Calculations on CaRhSb2 (R3m) with r2SCAN+rVV10 yield a mean Ca Bader volume of 15.3 Å^3, a mean Rh Bader volume of 20.8 Å^3 and a mean Sb Bader volume of 30.6 Å^3.